Q: What does WC give for Sb on the Si site in HP-clinoenstatite magnesium metasilicate (12.5% Sb substitution)?
A: The net spin moment of the cell is 1 μB and the largest spin moment on one atom is 0.290 μB.

Q: What does HSE03 give for a neutral In vacancy in Mn2FeInN (space group P4/mmm) (30-atom cell)?
A: The net spin moment of the cell is 60.67 μB and the largest spin moment on one atom is 3.719 μB.

Task: estimate the r2SCAN result for a neutral F vacancy (site 2 of 6) in CsSnGaF6 (space group P1) (27-atom cell).
Answer: net spin moment of the cell 1 μB

Task: estimate the PBEsol+D3(BJ) result for Cd on the Ga site (4-fold site) in rhombohedral MgZnGa4O8 (space group R3m) (1 out of 16).
Answer: net spin moment of the cell 0.940 μB and largest spin moment on one atom 0.047 μB